Computed values

formula	system	method	remark	segregation energy from the film's middle (negative if favorable) [eV per Ge]
substrate-free Hf₀.₅Zr₀.₅O₂ film with a thickness of 6 cation layers, cut parallel to the (010) plane of the polar Pca21 crystal	polar axis c, Hf and Zr in alternate planes, 2×1 cell, bare, doped with 1 Ge for Hf per 53 Å² cell, dopants in the second cation layer	LDA on r2SCAN+rVV10 geometries	the same calculation in r2SCAN+rVV10 missed its lab check	-0.548